When LaLu(BO3)2 (space group P-1) is calculated with DFT-r2SCAN, the volume is 11.5 Å³ per atom.
We ran r2SCAN+rVV10 on tetragonal Ge4 Si1 Sn3 (space group I-42m, no. 121) (temperature: 300) and found that its lattice thermal conductivity in its best direction at 300 K by the Boltzmann equation in r2SCAN is 24.24 W/(m K), its mean lattice thermal conductivity with one isotope of each element at 300 K by the Boltzmann equation in r2SCAN is 25.49 W/(m K), its share of the heat-carrying phonons' scattering that is by four-phonon collisions at 300 K by the Boltzmann equation in r2SCAN is 9.5 %, its free path beyond which half of the heat is carried at 300 K by the Boltzmann equation in r2SCAN is 395.8 nm, its lattice thermal conductivity along a at 300 K by the Boltzmann equation in r2SCAN is 24.24 W/(m K) and its lattice thermal conductivity along b at 300 K by the Boltzmann equation in r2SCAN is 24.24 W/(m K).
We ran phonons alone in r2SCAN, at 300 K on hexagonal Al9 Ba1 Co2 (space group P6/mmm, no. 191) and found that its mean free path of electrons at 300 K in r2SCAN is 24.5 nm.
We ran DFT-r2SCAN on the (01-12) surface of K4Zn7Sn6Sb10 (space group R3m) (remark: may be polar) and found that its surface energy is 0.45 J/m².
We ran DFT-HSE06 on monoclinic Ga3 N5 Sn1 Zn1 (space group P21, no. 4) and found that its computed least direct gap is 2.23 eV.
We ran DFT-r2SCAN on tetragonal Au1 Fe4 Pd3 (space group I4/mmm, no. 139) and found that its net magnetic moment is 1.70 μB per atom.
We ran DFT-r2SCAN on hexagonal Hf1 N2 Sc1 (space group P63/mmc, no. 194) (remark: the magnetic order is undecided) and found that its largest atomic moment is 0.06 μB, its magnetisation is 0.05 T and its size of the spin polarisation at Fermi level is 21 %.
We ran DFT-PBEsol on cubic Mo1 Nb2 O1 Zr3 (space group Fd-3m, no. 227) and found that its volume is 17.0 Å³ per atom.